Simulation summary

Compound	Symmetry	Case	Theory	Four-phonon scattering fraction for heat-carrying phonons at room temperature (BTE, PBEsol) [%]	Thermal-conductivity-weighted median phonon mean free path Λ50 at room temperature (Boltzmann transport, PBEsol) [nm]
hexagonal InHf₂N	P6₃/mmc, #194	temperature: 300, grain: 20	GGA-PBEsol	14.2	41.5
grattarolaite (Fe₃O₇P)	-	temperature: 300	GGA-PBEsol	31.3	15.0
tetragonal ZnAg₂SiTe₄	I4̄2m, #121	temperature: 300	GGA-PBEsol	22.4	34.8
cubic V₂TiO₄	Fd3̄m, #227	temperature: 300	GGA-PBEsol	26.8	13.0